L12 NiPt3 | PBEsol | mean atomic volume: 14.0 Å3/atom